DFT results

In DB (neighbors: 2 As, 1 O) near the HfO2/InAs(001) interface (In-terminated InAs), 0.2 Å into the InAs from interface 1, the upper cation-terminated (001) face of InAs against HfO2 by HSE06 (remark: one site in one model) → total spin magnetisation in charge state +1 0.00 Bohr magnetons, distance from the In atom to its nearest bonded neighbor, O, in the +1 charge state 2.113 Å, IAO atomic charge of In for the defect in charge state +1 0.76 e
one Ne atom on free-standing graphene with a four-atom hole (one C and its three neighbours), at the transition state for passing through by r2SCAN+rVV10 (remark: the spin state depends on the k-mesh) → net magnetic moment 1 Bohr magnetons
interstitially incorporated H close to where an amorphous HfO2 film meets a single layer of MoS2, 0.4 Å into the monolayer MoS2 from interface 2, bonded to 1 O at charge +1, bonded to 1 Hf at charge -1 by HSE06+D3(BJ) (remark: one site in one model) → total spin magnetisation in charge state 0 1 Bohr magnetons, distance from the H atom to its nearest bonded neighbor, S, in the 0 charge state 1.374 Å, IAO atomic charge of H for the defect in charge state 0 0.09 e, largest atomic Hirshfeld spin population, on Mo, charge state 0 0.66 Bohr magnetons
defect complex of an oxygen vacancy and an added selenium atom near the a-SiO2/a-InGaZnO4 heterointerface, 0.8 Å into the amorphous InGaZnO4 from interface 1 by HSE06 (remark: one site in one model) → total spin magnetisation in charge state +3 1 Bohr magnetons, distance from the Se atom to its nearest bonded neighbor, O, in the +3 charge state 1.744 Å, IAO atomic charge of Se for the defect in charge state +3 0.66 e, largest atomic Hirshfeld spin population, on Se, charge state +3 0.62 Bohr magnetons
free-standing pentagonal PdS2 ML with Ag on one Pd site by HSE06 (remark: such sites, shapes and spins missed their lab check) → total spin magnetisation (q = +1) 0.0 Bohr magnetons, d_min(Ag–S) in charge state +1 2.40 Å, Bader charge of the Ag atom in charge state +1 0.56 e, total spin magnetisation (q = 0) 1 Bohr magnetons, d_min(Ag–S) in charge state 0 2.46 Å, Bader charge of the Ag atom in charge state 0 0.54 e
interstitial-type O defect near the boundary of non-crystalline HfO2 on non-crystalline InGaZn4O7, 4.0 Å into the amorphous InGaZn4O7 from interface 2, bonded to 1 O at charge +2, bonded to 4 Zn at charge -2 by HSE06 (remark: one site in one model) → total spin magnetisation in charge state 0 0.00 Bohr magnetons, shortest bond distance from the O atom, to a neighboring O, charge state 0 1.472 Å, IAO atomic charge of O for the defect in charge state 0 -0.75 e
oxygen vacancy (V_O) close to the interface between amorphous HfO2 and amorphous In2O3, 4.1 Å into the amorphous HfO2 from interface 1, at a site bonded to 4 Hf by HSE06 (remark: one site in one model; the defect moves or rebonds away from this site) → total spin magnetisation in charge state +2 0.00 Bohr magnetons, smallest Hf-Hf interatomic distance across the vacant site (charge state +2) 3.32 Å
interstitial O near the interface of non-crystalline Al2O3 on β-Ga2O3(-201), 0.7 Å into the β-Ga2O3 from interface 1, bonded to 3 Ga at charge +1, bonded to 3 Ga at charge -2 by HSE06 (remark: one site in one model; the defect moves or rebonds away from this site) → total spin magnetisation in charge state +1 1 Bohr magnetons, distance from the O atom to its nearest bonded neighbor, Ga, in the +1 charge state 1.872 Å, IAO atomic charge of O for the defect in charge state +1 -0.76 e, largest atomic Hirshfeld spin population, on O, charge state +1 0.44 Bohr magnetons
a Si vacancy near the interface of Si2N2O on Si(001), 5.0 Å into the Si from interface 2, at a site bonded to 4 Si by HSE06 (remark: one site in one model) → total spin magnetisation in charge state -1 1 Bohr magnetons, smallest Si-Si interatomic distance across the vacant site (charge state -1) 2.60 Å, largest atomic Hirshfeld spin population, on Si, charge state -1 0.23 Bohr magnetons
interstitial H near the interface of nitrided SiO2 on 4H-SiC(11-20), 4.9 Å into the amorphous SiO2 from interface 2, bonded to 1 O at charge +1, bonded to 1 Si at charge -1 by HSE06 (remark: one site in one model) → total spin magnetisation in charge state 0 1 Bohr magnetons, IAO atomic charge of H for the defect in charge state 0 0.01 e, largest atomic Hirshfeld spin population, on H, charge state 0 0.79 Bohr magnetons
N vacancy with added H near the Al2O3/Al0.25Ga0.75N(0001) interface, 1.5 Å into the Al0.25Ga0.75N from interface 1, the Ga face, (0001), of Al0.25Ga0.75N against Al2O3 by HSE06 (remark: one site in one model; its depth differs with its charge) → total spin magnetisation in charge state -1 1 Bohr magnetons, distance from the H atom to its nearest bonded neighbor, Ga, in the -1 charge state 1.683 Å, IAO atomic charge of H for the defect in charge state -1 -0.23 e, largest atomic Hirshfeld spin population, on Ga, charge state -1 0.27 Bohr magnetons
O vacancy next to 2 substitutional N on 2 neighboring O sites, near the interface of amorphous La2O3 on amorphous SiO2, 1.8 Å into the amorphous La2O3 from interface 1 by HSE06 (remark: one site in one model; involves a charge at which two N have bonded as N2 or its anion; the defect moves or rebonds away from this site) → total spin magnetisation in charge state +4 0.00 Bohr magnetons
an O vacancy near the interface of Al2SiO5 on GaN(0001), 3.3 Å into the amorphous Al2SiO5 from interface 1, the Ga face, (0001), of GaN against Al2SiO5, at a site bonded to 2 Al + 1 Si by HSE06 (remark: one site in one model) → total spin magnetisation in charge state 0 0.00 Bohr magnetons, closest Si···Al approach across the vacancy at charge state 0 2.53 Å
substitutional Mg on the site of a threefold Al with three N neighbours, near an interface of Si3N4 on polar Al0.25Ga0.75N, 0.7 Å into the Al0.25Ga0.75N from interface 1, the metal face, (0001), of Al0.25Ga0.75N against Si3N4 by HSE06 (remark: one site in one model) → total spin magnetisation in charge state 0 0.00 Bohr magnetons, distance from the Mg atom to its nearest bonded neighbor, N, in the 0 charge state 1.993 Å, IAO atomic charge of Mg for the defect in charge state 0 1.62 e
oxygen vacancy near the interface between Al2O3 and In-terminated InAs(001), 0.2 Å into the InAs from interface 2, the lower cation-terminated (001) face of InAs against Al2O3, at a site bonded to 1 Al + 2 In by HSE06 (remark: one site in one model) → total spin magnetisation in charge state 0 0.00 Bohr magnetons, smallest In-In interatomic distance across the vacant site (charge state 0) 2.97 Å
interstitial O near the interface of Hf0.5Zr0.5O2/SiO2 on Si(001), 0.1 Å into the Si from interface 4, the lower (001) face of Si against SiO2, bonded to 2 Si at charge 0, bonded to 2 Si at charge -2 by HSE06 (remark: one site in one model; the defect moves or rebonds away from this site) → total spin magnetisation in charge state -1 1 Bohr magnetons, distance from the O atom to its nearest bonded neighbor, Si, in the -1 charge state 1.609 Å, IAO atomic charge of O for the defect in charge state -1 -0.92 e, largest atomic Hirshfeld spin population, on Si, charge state -1 0.46 Bohr magnetons